DFT results

Task: estimate the PBEsol result for Bi4In4K3 [Immm, orthorhombic].
Answer: phonon-limited electrical resistivity at 300 K in the lowest-resistivity direction 48.41 μΩ-cm, electrical resistivity anisotropy ratio (max/min) 1.88, electron-phonon resistivity at 77 K in the Ziman approximation 14.65 μΩ-cm, phonon-limited (1/ρ)(dρ/dT) at T = 300 K 0.337 % per K, τ_Drude(300 K) 7.6 fs and ħω_p (PBEsol) 3.23 eV

Task: estimate the PBEsol result for Ge6Ir7Sc4 [Im-3m, cubic].
Answer: phonon-limited electrical resistivity at 300 K in the lowest-resistivity direction 53.20 μΩ-cm, electrical resistivity anisotropy ratio (max/min) 1.00, electron-phonon resistivity at 77 K in the Ziman approximation 8.07 μΩ-cm, phonon-limited (1/ρ)(dρ/dT) at T = 300 K 0.363 % per K, τ_Drude(300 K) 13.4 fs and ħω_p (PBEsol) 2.62 eV

Task: estimate the r²SCAN result for ScGe [Cmcm].
Answer: phonon-limited electrical resistivity at 300 K in the lowest-resistivity direction 10.93 μΩ-cm

Task: estimate the PBEsol result for HRh6Ti2 [Fm-3m, cubic].
Answer: phonon-limited electrical resistivity at 300 K in the lowest-resistivity direction 9.43 μΩ-cm, electrical resistivity anisotropy ratio (max/min) 1.00, electron-phonon resistivity at 77 K in the Ziman approximation 1.15 μΩ-cm, phonon-limited (1/ρ)(dρ/dT) at T = 300 K 0.380 % per K, τ_Drude(300 K) 16.0 fs and ħω_p (PBEsol) 5.69 eV

Q: What does PBEsol give for Ge2MnPd3 [Pmc2_1, orthorhombic]?
A: The phonon-limited electrical resistivity at 300 K in the lowest-resistivity direction is 29.01 μΩ-cm, the average phonon-limited current spin polarization is 80 %, the magnitude of the mean spin polarization P of the phonon-limited conductivity is 80 % and the phonon-limited current spin polarization P, maximized over direction is 82 %.

Task: estimate the r²SCAN result for rock salt scandium monoselenide.
Answer: phonon-limited electrical resistivity at 300 K in the lowest-resistivity direction 55.80 μΩ-cm